According to transition-state theory on r²SCAN+rVV10, the ligand transfer F* + AlCl(CH3)2 → Cl* + AlF(CH3)2, which hands Cl to a top Si atom (originally bonded to 3 O and 1 F) on amorphous SiO<sub>2</sub> (4.1 F nm⁻²) (in-plane supercell area: 1.45 nm2) (remark: this method missed its lab check on barriers; a higher saddle may lie on the way; one patch of a glass that a learned potential made; the products lie above the transition state) has a log10 of the rate per vacant site in s⁻¹ for barrier crossing from the gas phase, 1 Torr and 150 °C of -3.6, a log10 of the rate per vacant site in s⁻¹ for barrier crossing from the gas phase, 1 Torr and 250 °C of -2.9, a log10 of the rate per vacant site in s⁻¹ for barrier crossing from the gas phase, 1 Torr and 350 °C of -2.4, a log10(k/s⁻¹) from the adsorbed state at 150 °C of -0.4, a log10(k/s⁻¹) from the adsorbed state at 250 °C of 2.0 and a log10(k/s⁻¹) from the adsorbed state at 350 °C of 3.6.
According to transition-state theory on HSE06-D3(BJ)//r²SCAN+rVV10, the etch step (*Ge)2(*GeH)GeH + CF2(g) → (*Ge)(*GeH)GeH-CF2-*Ge (CF2 inserting into the Ge-Ge back bond) on (2×1) Ge(100) with one hydrogen atom chemisorbed on each atom of the surface dimers (lateral cell size: 1.28 nm²) (remark: r2SCAN+rVV10 missed its lab check on barriers) has a base-10 logarithm of the reaction rate in s⁻¹ per unoccupied site, starting from the gaseous reactant at 1 Torr and 25 °C of -7.3, a base-10 logarithm of the reaction rate in s⁻¹ per unoccupied site, starting from the gaseous reactant at 1 Torr and 250 °C of -3.8, a base-10 logarithm of the reaction rate in s⁻¹ per unoccupied site, starting from the gaseous reactant at 1 Torr and 600 °C of -1.7, a log10(k/s⁻¹) for barrier crossing from the adsorbed state at 25 °C of 0.8 and a log10(k/s⁻¹) for barrier crossing from the adsorbed state at 250 °C of 5.2.
At the transition-state theory on RPBE//r²SCAN+rVV10 level, the reaction SiH4(g) + H* → SiH3* + H2(g) (exchange with a surface group; the molecule's Si atom gives one of its own H atoms to the leaving group, and takes the surface's) at a surface Si atom on hydrogen-covered silicon (001)-2×1 surface with its in-plane lattice parameter changed by −3.0% (2.22 nm² simulation cell) (remark: not checked against measurements) shows a log₁₀ of the rate of crossing the barrier from the gas, per free site, in s⁻¹, at p = 1 Torr and T = 400 °C of -12.3, a log₁₀ of the rate of crossing the barrier from the gas, per free site, in s⁻¹, at p = 1 Torr and T = 600 °C of -8.1, a log₁₀ of the rate of crossing the barrier from the gas, per free site, in s⁻¹, at p = 1 Torr and T = 800 °C of -5.4 and a log₁₀ of the rate of crossing the barrier from the gas, per free site, in s⁻¹, at p = 1 Torr and T = 1000 °C of -3.5.
According to transition-state theory on ωB97M-V//r²SCAN+rVV10 with a CCSD(T) cluster correction, the reaction GeCl2(g) + Cl* → GeCl3* (insertion in a surface bond) at a surface Ge atom next to Ge on Cl-terminated Si(001)-(2×1) (2.36 nm² simulation cell) (remark: not checked against measurements) has a log₁₀ of the rate of crossing the barrier from the gas, per free site, in s⁻¹, at p = 1 Torr and T = 400 °C of -2.9, a log₁₀ of the rate of crossing the barrier from the gas, per free site, in s⁻¹, at p = 1 Torr and T = 600 °C of -2.0, a log₁₀ of the rate of crossing the barrier from the gas, per free site, in s⁻¹, at p = 1 Torr and T = 800 °C of -1.3, a log₁₀ of the rate of crossing the barrier from the gas, per free site, in s⁻¹, at p = 1 Torr and T = 1000 °C of -0.9, a log10(k/s⁻¹) from the adsorbed state at 400 °C of 5.8 and a log10(k/s⁻¹) from the adsorbed state at 600 °C of 7.1.